First-principles data

compound, symmetry, theory, resistivity at 300 K with current parallel to a [uOhm cm], electrical resistivity along the c axis at 300 K [uOhm cm]
TiIrGa, P-62m, PBEsol with spin–orbit coupling, 86, 150
ScFe4Al8, I4/mmm, PBEsol, 18, 33